Calculated properties

Na2PdC2 (P-3m1, trigonal); r²SCAN; bulk modulus K 49 GPa